We ran GGA-PBEsol on wurtzite aluminium nitride (-1.2% uniaxial deformation along [0001]) and found that its calculated direct band gap is 4.089 eV. Measurements on unstrained AlN (wurtzite, P63mc) find a band gap of 6.2 eV (300 K, direct).